First-principles data

With DD-r2SCANH, we obtain for lithium metaphosphate (LiPO3) (Cc, No. 9) a computed band gap of 10.80 eV.
Calculations on caesium perbromate (CsBrO4) (I4_1/amd, No. 141) with DD-r2SCANH with spin-orbit coupling yield a computed band gap of 8.54 eV.
With HSE06, we obtain for Hf(SO3)2 (P2_1/c, No. 14) a computed band gap of 5.48 eV.
With HSE06, we obtain for CaBeCO2F4 (C2, No. 5) a computed band gap of 8.59 eV.
With r2SCAN+rVV10, we obtain for Ca2TeCl2 (R-3m, No. 166) a computed band gap of 2.80 eV.
When PbSnS2 (Pnma) is measured, the optical gap is 1.05 eV. With HSEsol, we obtain for PbSnS2 (lead tin sulfide) (Pmc2_1, No. 26) a computed band gap of 1.04 eV.
Calculations on Sr2ZrSnO6 (strontium zirconium tin oxide) (P2_1/c, No. 14) with DD-r2SCANH with spin-orbit coupling yield a computed band gap of 7.14 eV.
With HSE06, we obtain for LaScS3 (Pnma) a computed band gap of 2.79 eV.
With HSE06, we obtain for CsC6(N3) (Cmcm, No. 63) a computed band gap of 0.00 eV.
With PBE, we obtain for CuBe2BS4 (I-4, No. 82) a computed band gap of 2.03 eV.
Calculations on Cs3LuI6 (C2) with r2SCAN+rVV10 yield a computed band gap of 4.14 eV.
With r²SCAN, we obtain for Sr3Cr2W2O12 (strontium chromium tungsten oxide) (R3m, No. 160) a computed band gap of 1.21 eV.
With HSE06, we obtain for CsKAu2Cl6 (I-4m2) a computed band gap of 0.79 eV.
Calculations on Os2Ir3Be4 (I4/mmm) with r²SCAN yield a computed band gap of 0.00 eV.
With PBEsol, we obtain for LuAuAl (P-62m) a computed band gap of 0.00 eV.
Calculations on the Ti-Ru-Zn compound TiRu2Zn (Fm-3m, No. 225) with r²SCAN yield a computed band gap of 0.00 eV.
With HSE06, we obtain for Li8PtO6 (R-3) a computed band gap of 4.02 eV.
With HSE06, we obtain for YPaSe4 (yttrium protactinium selenide) (P2/c, No. 13) a computed band gap of 2.26 eV.
Calculations on ordered Mg0.5Zn0.5S (I-42d, No. 122) with HSE06 yield a computed band gap of 3.88 eV.
With HSE06, we obtain for Cu3BSe3 (R3, No. 146) a computed band gap of 0.96 eV.
With HSEsol, we obtain for Tl2CdF4 (thallium cadmium fluoride) (I4/mmm, No. 139) a computed band gap of 4.04 eV.
With HSE06, we obtain for ScSeI (P3m1, No. 156) a computed band gap of 2.87 eV.
Calculations on K2MoCl4 (potassium molybdenum chloride) (P4/mmm, No. 123) with HSE06 yield a computed band gap of 3.35 eV.
Experimentally, InAs (F-43m) has a band gap of 0.36 eV (zinc blende). With HSE06, we obtain for ZB indium(III) arsenide a computed band gap of 0.35 eV.
Experiment gives PdSi (Pnma) a band gap of 0 eV (B31, a metal, no gap). With PBE, we obtain for MnP-type palladium monosilicide a computed band gap of 0.00 eV.
With HSE06, we obtain for Zn2SnS4 (zinc tin sulfide) (Imma, No. 74) a computed band gap of 1.34 eV.
With r²SCAN, we obtain for LuTiTaB6 (lutetium titanium tantalum boride) (P6mm, No. 183) (no spin) a computed band gap of 0.00 eV.
Calculations on YScS3 (yttrium scandium sulfide) (Pnma, No. 62) with PBE yield a computed band gap of 1.78 eV.
Calculations on Rb2LiYF6 (rubidium lithium yttrium fluoride) (Fm-3m, No. 225) with HSE06 yield a computed band gap of 9.34 eV.
Experiment gives CdTe (F-43m) a band gap of 1.5 eV (zinc blende). With HSEsol, we obtain for zinc-blende cadmium(II) telluride a computed band gap of 1.51 eV.
Calculations on CsAg3Tl2P2 (R-3m) with HSE06 yield a computed band gap of 1.18 eV.
Calculations on the Li-Sr-Bi compound LiSrBi (P6_3/mmc, No. 194) with HSE06 yield a computed band gap of 1.13 eV.